First-principles data

SOGGA11 run on SrPdIn4 in Cmcm, No. 63 finished: volume per atom = 26.4 Å³/atom